We ran r2SCAN-D4//rev-vdW-DF2 on solid aluminum acetylacetonate (Al(acac)3) (P21/c molecular crystal with 4 formula units in the primitive unit cell) (remark: the same calculation in rev-vdW-DF2 missed its lab check on differences between like compounds; melting and decomposition are ignored; this method overstates metal-organics' vapor pressures, on average over tenfold) and found that its log10 VP (Pa, 25 °C) is -2.5, its log10 VP (Pa, 75 °C) is 0.7, its log10 VP (Pa, 125 °C) is 3.1 and its log10 VP (Pa, 175 °C) is 4.9. When the reaction Ru(acac)2* → Ru(CH3C(O)CHC(CH2)O)(acac)* + H* on Al/Ru-terminated RuAl(110) (acac: acetylacetonate) is calculated with harmonic transition-state theory on optB88-vdW//rev-vdW-DF2 (remark: the same calculation in rev-vdW-DF2 missed its lab check on barriers), the log10 k$_{fwd}$ (s⁻¹) at 200 °C is 9.8, the log10 k$_{fwd}$ (s⁻¹) at 300 °C is 10.6, the log10 k$_{fwd}$ (s⁻¹) at 400 °C is 11.1 and the log10 of the backward rate constant in site⁻¹ s⁻¹ at 300 °C and unit coverages is 10.8. We ran harmonic transition-state theory on r2SCAN+rVV10//rev-vdW-DF2 on the reaction SiH$_{3}$N(CH$_{3}$)$_{2}$* → SiH$_{2}$N(CH$_{3}$)$_{2}$* + H* on Ru/Si-terminated CsCl-type RuSi(110) with 4.1 N(CH$_{3}$)$_{2}$ per nm² preadsorbed (0.97 nm² of surface per periodic cell) (remark: the same calculation in rev-vdW-DF2 missed its lab check on clean surfaces' barriers; the surface itself rearranges; the layer rearranges into a higher form than its reference, and a lower one may exist; a pose with a barely broken bond is lower; an adsorbed state may be short-lived; an earlier saddle may be higher; may be too fast, as any rise to the separated fragments isn't counted) and found that its log10 k$_{fwd}$ (s⁻¹) at 200 °C is 10.7, its log10 k$_{fwd}$ (s⁻¹) at 300 °C is 11.1 and its log10 k$_{fwd}$ (s⁻¹) at 400 °C is 11.3. We ran ωB97M-V/SMD//B3LYP-D4 with no outer waters on the aqueous conversion of [La(C6H6O7)(H2O)7]⁺ (capped square antiprismatic, singlet, ligand bound by 2 carboxyl O, protonated at alcohol O and carboxyl O) to [La(C6H6O7)(H2O)6]⁺ (dodecahedral, singlet, ligand bound by 2 carboxyl O, protonated at alcohol O and carboxyl O) (balanced by liquid water; ligand, in any protonation state: citrate) (remark: not checked against measurements) and found that its ΔG° at 25 °C is -13.7 kJ/mol. When one impact of a neutral 50 eV Ar atom on Br-terminated Si(100)-(2×1) (one Br per dimer atom) (incident at 30° from the normal, on a line that passes 1.79 Å from Br 2.1 Å above the top and 1.40 Å from Si at the top, slab at 0 K, at the moment of the greatest force on the projectile) is calculated with r²SCAN (remark: not checked against measurements; one trajectory, not a mean), the potential energy with respect to the substrate at rest and the projectile at infinite separation is 24.97 eV. When the third intermediate in the aqueous cleavage of the Si-O bond of SiF3-OSn(OH)3 (a cluster model of a silicate of Sn) by HF (3 further explicit waters, etchant at 1 mol/L, associative path; at this point: adduct) is calculated with B3LYP-D4/C-PCM, the Si-O bond distance (bond to the leaving group) is 1.819 Å. When an extra Pt atom in amorphous Si3N4 (charge 0, mean over cells) is calculated with DD-PBE0 on r2SCAN geometries (remark: not checked against measurements; a learned potential made the glass; the guest binds to a flaw of the glass in some cells; a lower path may be missing; the glass settles at the lowest site, which raises the barrier), the migration energy barrier to a distance of 10 Å, referenced to the lowest site is 3.81 eV. When an O vacancy with added H near the interface of amorphous HfO2 on amorphous Al2O3 (0.9 Å into the amorphous HfO2 from interface 1) is calculated with HSE06 (remark: one site in one model; a metastable level; the glass itself may hold the carrier; includes a wider rearrangement of the stack; this method missed its lab check), the (+1/0) charge transition level above the VBM of amorphous HfO$_{2}$ is 4.87 eV. We ran HSE06 on r2SCAN geometries on an O atom (bonded to 3 In; to 4 In without the defect; 3.60 Å from the defect) at an O vacancy with one H 4.2 Å away (charge -1; as H on metal; the missing O was bonded to 2 In and 1 Zn; the metals nearest to the vacant site are In at 1.6 Å, In at 1.8 Å, Zn at 2.2 Å, Zn at 2.6 Å and In at 3.4 Å) in a-InGaZnO$_{4}$ (low density, 5.24 g/cc) (remark: such values missed their lab check; a learned potential made the glass; metals trap two of the electrons, and in HSE06 such forms are almost never as stable as charge +1) and found that its nuclear quadrupole coupling constant C_Q of ¹⁷O is 5.11 MHz. We ran r²SCAN on interstitial carbon (C$_{\mathrm{i}}$) in NbSi$_{2}$ in P6$_{2}$22, No. 180 (remark: not checked against measurements) and found that its relative formation energy of C (most stable site = 0) under extreme Nb-rich conditions, at which a native defect forms at no energy cost is 0.62 eV and its relative formation energy of C (most stable site = 0) under extreme Si-rich conditions, at which a native defect forms at no energy cost is 0.86 eV. When a Ga atom (bonded to 4 O; 2.94 Å from the defect) at interstitial H (charge -1; as H on metal; nearest metals Zn at 1.6 Å, In at 2.4 Å, Ga at 2.9 Å, In at 3.0 Å and In at 3.0 Å) in amorphous indium gallium zinc oxide with an atomic ratio of In:Ga:Zn = 4:1:1 is calculated with r²SCAN (remark: not checked against measurements; a learned potential made the glass; usually not the lowest form at this charge; without the cell's charged background, about 0.2 eV higher per unit of positive charge; with the core hole its sign may differ), the initial-state Ga 1s binding energy relative to the average for gallium in the defect-free film is 0.07 eV and the Ga 1s binding energy shift without final-state effects, relative to the same atom in the absence of the defect is 0.04 eV. We ran B3LYP-D4/C-PCM with 12 explicit outer waters on [Cd(C$_{2}$O$_{4}$)(OH)(H$_{2}$O)$_{3}$]- in aqueous media (octahedral, singlet, ligand bound by 2 carboxyl O; ligand, in any protonation state: oxalate) and found that its average Cd–O bond distance for coordinated carboxy groups is 2.338 Å, its average Cd–O(hydroxide) bond length is 2.182 Å, its mean cadmium–oxygen distance for inner-sphere water ligands is 2.419 Å, its n$_{HB}$ donated to outer-shell waters is 7 and its number of hydrogen bonds accepted from outer-sphere water molecules is 8. We ran LAK on r2SCAN geometries on a Zn atom (bonded to 5 O at 1.92 to 2.26 Å) in amorphous oxide of Ga and Zn in the atomic ratio 2:1 (quenched structure 6, no defects) (remark: such values missed their lab check; a learned potential made the glass) and found that its electric quadrupole interaction constant C_Q(⁶⁷Zn) is -23.2 MHz. When the etch step *RuOCl2 + *Cl → RuOCl3(g) (the Ru is an adatom, and takes Cl from the terrace) on Ru(10-10) with 1.1 Cl per nm² on its terrace (0.92 nm² cell) is calculated with RPBE//r2SCAN+rVV10 (remark: not checked against measurements; its electronic state is in doubt; r2SCAN+rVV10's magnetism here may be an artefact; the open-shell product is less sure), the effective barrier including desorption, defined as the largest rise from any state to a later state is 5.79 eV. We ran PBEsol ΔSCF on r2SCAN+rVV10 geometries on a Cl atom (bonded to Nb; Cl-Nb 2.28 Å; one of 2 alike) of intact adsorbed NbCl5 on Ir(111) with a quarter monolayer of O adsorbed at fcc hollows in a (2×2) pattern (surface concentration Γ = 0.98 nm⁻²) (remark: its lab check passed, but had no case like this; partly dissociated, with a bond stretched by over 18%; at best metastable, as a reacted form is lower; a bond of the surface opens) and found that its Cl 2p3/2 core-level binding energy relative to E$_{F}$ (calibrated against one experimental peak) is 197.99 eV. We ran TASK on r2SCAN geometries on magnesium-doped AlSb (F-43m) with a dopant concentration of 5.4×10²⁰ atoms/cm³ (3.12% of the aluminum replaced) (neutral dopant repeated periodically, cell clamped at the dopant-free r2SCAN+rVV10 lattice, SO coupling ignored) (remark: not checked against measurements) and found that its v$_{doped}$/v$_{undoped}$ (band velocity at the Fermi surface, supercell folding corrected) is 0.96, its unfolded-band spectral weight at k$_{F}$ is 91 %, its proportion of the band's wavefunction weight on Mg sites at E = E$_{F}$ is 0.5 % and its wavefunction weight of the undoped band on the replaced atom at k$_{F}$ is 0.4 %. When the reaction La(PF3)* + 3 Cl* → La vacancy + LaCl3(PF3)(g) at a top La atom (originally bonded to 8 Cl) on (10$\bar{1}$0)-oriented LaCl$_{3}$ surface (simulation cell with a 1.96 nm² cross-section parallel to the surface) is calculated with ωB97M-V//r2SCAN+rVV10 (remark: not checked against measurements), the energy change on desorption of the etch product is 5.54 eV. When a single Zr adatom on Mo(100) is calculated with RPBE (remark: the same calculation in r2SCAN+rVV10 missed its lab check on barriers), the adatom migration barrier for hopping in the most favorable direction is 0.807 eV. When the O primary knock-on atom (PKA) in Si$_{2}$N$_{2}$O (sinoite structure with c < b < a, coordination 2 Si, 200-atom supercell at 0 K, recoil ≈3° away from [100], 18° from the nearest bond vector, path missing the Si atom 1.6 Å ahead by 0.5 Å, one trajectory with a 35.7 eV recoil) is calculated with r2SCAN molecular dynamics, the d$_{min}$(O–Si) reached in the cell is 1.06 Å and the d$_{min}$(Si–Si) reached in the cell is 2.27 Å. When polar orthorhombic (Pca21) Hf0.75Zr0.25O2 with Mg on 6.25% of the cation sites and compensating vacancies on 3.12% of the O sites (stress-free, one quasi-random Hf23Zr7Mg2O62 cell, uniform polarization reversal with the polar and spacer layers swapping roles) is calculated with HSE06 on r2SCAN+rVV10 geometries, the calculated E$_{g}$ (at the transition state) is 5.49 eV. When a free-standing (110) film of 6 cation layers cut from rutile (P42/mnm) SnO2 (2×1 cell, bare, doped with 1 Ti for Sn per 43 Å² cell, dopants in the outermost cation layer) is calculated with LDA on r2SCAN+rVV10 geometries (remark: not checked against measurements), the solution energy (taking up rutile TiO2 and giving off rutile SnO2) is -0.112 eV per Ti and the E$_{vac}$ offset change vs. undoped film (dopant-side face − far face) is -0.50 eV. We ran HSE06 on the F_O defect in a-In-Ga-Zn-O with a cation ratio of In:Ga:Zn = 2:3:1 (host O site with Ga/Zn/Zn/In neighbours originally at 1.91/1.95/1.98/2.20 Å) (remark: a learned potential made the glass; not checked against measurements; one site in one model; a lower form of another sort isn't counted) and found that its Fermi level, counted upwards from the conduction band minimum, at which the ion takes two electrons and parts into a neutral O vacancy and a distant ion (charge +1) is 0.21 eV. We ran LAK with a full core hole on r2SCAN geometries on an O atom (neighbours In at 2.11 Å (which has 5 O), In at 2.20 Å (5 O), In at 2.21 Å (5 O), In at 2.30 Å (4 O); 2.7 Å from the defect) at an O vacancy (charge 0; the missing O was bonded to 4 In; nearest metals In at 1.5 Å, In at 1.9 Å, In at 2.4 Å, In at 2.6 Å and In at 3.7 Å) in amorphous In-Ga-Zn oxide (In:Ga:Zn = 10:1:1) (remark: such values missed their lab check; a learned potential made the glass; includes a lasting rearrangement of the glass) and found that its change in oxygen K-edge X-ray absorption onset energy from that of the same atom without the defect is -0.39 eV and its O K-edge XAS centroid shift vs. the same atom in the defect-free structure is -0.17 eV. When the reaction SiH3CH3* → CH3* + SiH3* on Si-terminated PtSi(011) (axes b < a < c) precovered with 5.1 F per nm² (1.58 nm² of surface per periodic cell) is calculated with RPBE//rev-vdW-DF2 (remark: not checked against measurements; it may split as it lands; the surface itself rearranges; the layer rearranges into a higher form than its reference, and a lower one may exist), the reaction energy relative to isolated adsorbed species, without coadsorbate interactions is 0.32 eV.